Cu3 Pt5 (space group No. 166), carbon interstitial by r2SCAN (remark: in a cell of 16 atoms) -> C binding energy (one added atom) -2.21 eV, lattice volume expansion due to a single carbon interstitial 9.5 Å^3